DFT results

crystal  symmetry  case  functional  remark  result
Ti(N(CH3)2)3Cp(NH) adsorbed on N/Ti-terminated TiN(100)  -  -  rev-vdW-DF2  this method missed its lab check  formation energy relative to Ti(s), CH4(g), NH3(g) and H2(g) 8.07 eV
pristine Mo(110)  -  (diisopropylamino)silane adsorbed on a full inhibitor layer of butanethiol (bound by BuSH → C4H9S* + ½ H2; 5.9 per nm²), less one molecule per cell,, 1.54 nm² supercell, gas pressure 10 Pa  transition-state theory on r²SCAN+rVV10  not checked against measurements; with estimated vibrations  lg θeq for molecular adsorption at 250 °C, with no reactions considered -10.6
amorphous 1:1:4 indium-gallium-zinc oxide  -  Zn atom (bonded to 4 O; 3.36 Å from the defect) at an O vacancy (charge +2; the missing O was bonded to 4 Zn; nearest metals Zn at 2.0 Å, Zn at 2.1 Å, Zn at 2.2 Å, Zn at 2.8 Å and Zn at 3.3 Å)  r2SCAN meta-GGA  such values missed their lab check; a learned potential made the glass  ⁶⁷Zn NQCC (C_Q) 16.2 MHz; quadrupolar asymmetry 0.08
ZnGaInO4  #10  Os_Ga, Ga and Zn ordered in rows, charge +2, spin 1/2, about Cs symmetry, nucleus: O with 1 Os at 1.98 Å and 3 In at 2.25 to 2.28 Å, 1.98 Å from the atom with the most spin  DD-PBE0 on HSE06 geometries  -  ¹⁷O isotropic hyperfine coupling constant -3.02 MHz; axial component of the ¹⁷O hyperfine tensor, (A∥ − A_iso)/2 -9.67 MHz; CQ(¹⁷O) -3.74 MHz; net unpaired spin inside the atomic Voronoi polyhedron 0.058 electrons
an O vacancy near the interface of Al2O3 on 4H-SiC(0001)  -  2.2 Å into the amorphous Al2O3 from interface 2, the C face, (000-1), of 4H-SiC against Al2O3, at a site bonded to 3 Al  HISS  one site in one model; a metastable level in HSE06; includes a wider rearrangement of the stack; not converged with the cell's size; a lower structure may be missing; the same calculation in HSE06 missed its lab check  Fermi level above the 4H-SiC VBM at which charge states +2 and +1 have equal formation energy 2.08 eV
decomposition of adsorbed CH2C(CH2)N to adsorbed CH2CN and adsorbed CH2 on the Cu(111) surface  -  -  r²SCAN+rVV10//rev-vdW-DF2  not checked against measurements  ΔE_rxn (species adsorbed separately) 0.82 eV
monoclinic HfO2  #14  Sn_Hf-V_O complex, O site in a shell of 3 Hf, mean radius 2.08 Å, charge states +1 and 0 with net moments of 1 μB and 0 μB respectively  HSE06 hybrid DFT  one charge is never the lowest (negative U); the host also self-traps holes; such energies were too low in their lab check  photon energy of vertical emission on hole capture at charge 0, if radiative 1.38 eV; vertical optical transition energy for hole ionization at q = +1 4.11 eV
W(CH3)2* + H* → W(CH3)* + CH4* on W(110)  -  -  RPBE//rev-vdW-DF2  this method puts whole depositions too far uphill  ΔE_rxn (species adsorbed separately) 0.55 eV
NaCl-type ZnO with 16.7% Na and 16.7% Al substitution on the cation sublattice  -  σ = 0, single SQS configuration, Zn32Na8Al8O48  HSE06 on r²SCAN+rVV10 geometries  this method missed its lab check  calculated band gap Eg (counting any defect levels) 3.36 eV
V_O + H near the interface of a-Al2O3 on a-SiO2  -  a-Al2O3 side of interface 1, d = 1.2 Å  HSE06 hybrid DFT  one site in one model; this method missed its lab check  one third of the trace of the 27Al hyperfine tensor A, atom with the most spin, charge state 0 450.2 MHz
brookite TiO2 with 2 Al for Ti and 2 Ta for Ti in 8 formula units  -  most stable arrangement identified, cell fully relaxed at 0 GPa  r²SCAN+rVV10  this method missed its lab check; these methods wrongly put other TiO2 phases below rutile; the brookite cell's phonons weren't tested  E_rel (rutile reference) -18.1 meV per formula unit
short-circuited Ru(0001)/Hf0.5Zr0.5O2(111)/Ru(0001) capacitor with a polar Pca2_1 film  -  6 cation planes thick, ordered alloy, hcp Ru strained to fit the film, abrupt single-domain model, polarization counted from cubic fluorite, with 1/2 O removed and 1/2 F added for each outermost cation at its top interface, polarized toward the top interface  TASK on r²SCAN+rVV10 geometries  the same calculation in HSE06 missed its lab check  electron SBH at the interface on the tail side of the polarization vector 2.14 eV; n-type Schottky barrier with polarisation pointing towards the interface 2.26 eV; hole injection barrier at the electrode from which the polarization points away 3.15 eV; hole Schottky barrier height with polarization pointing toward the interface 3.03 eV